InB4As5 in R3m by SevenNet-l3i5 (machine-learned potential) (remark: doubtful: it relaxed to a cell whose proportions differ from the given one's by over 8%) -> B$_0$ 87 GPa
HfZrO4 in P-4m2 by LDA -> average ε$_∞$ 5.311
InGaMgO$_4$ in R3m, No. 160, shear strain of +2.4% between the [1$\bar{1}$00] and [0001] directions by PBE -> E$_{strain}$ 1.215 meV atom⁻¹, shearing stress 1.581 GPa
Ga$_5$NP$_3$As in Imm2, No. 44 by PET-OMat-S (machine-learned potential) -> Θ$_D$ (elastic) 413.9 K